Nb4N3 [I4/mmm], substitutional zinc impurity at the niobium site, the lowest of the inequivalent sites by RPBE on r2SCAN geometries (remark: not checked against measurements) -> dissolution energy of Zn with elemental bulk Zn and Nb as reference states 2.12 eV
Ru2Al3 [I4/mmm], Co on Ru's site, rich limits set by the pure elements or spontaneous vacancies, ignoring other compounds by optB86b-vdW on r2SCAN geometries (remark: not checked against measurements) -> dissolution energy of Co from bulk Co (Ru-rich) 0.45 eV, dissolution energy of Co from bulk Co (Al-rich) -1.22 eV